## F-terminated amorphous SiO$_2$ (4.1 F nm⁻²), reaction Mo(PhEt)2 → Mo(PhEt)* + PhEt (Mo(PhEt)2 = bis(ethylbenzene)molybdenum), A = 1.45 nm² per cell
r2SCAN+rVV10 results
remark: one patch of a glass that a learned potential made; the slab has a lower form
d_Mo-F (new bond, product state): 2.39 Å

## bare tungsten(110), reaction MoCl5 → MoCl5* (between the inhibitors) at a full inhibitor layer of FC6H4NH2 (bound by FC6H4NH2 → C6H5NF* + ½ H2; 2.7 per nm²), 1.48 nm² slab cell, gas phase at 10 Pa
transition-state theory on rev-vdW-DF2//r2SCAN+rVV10 results
remark: not checked against measurements; each molecule is taken to wait as the bound ion; from a constrained structure, not a true saddle; its electronic state is in doubt; the inhibitors move aside, over an unknown barrier; the top may be a constrained point on the way into the layer; with estimated vibrations
lg(k$_{rev}$/s⁻¹), T = 400 °C: -12.5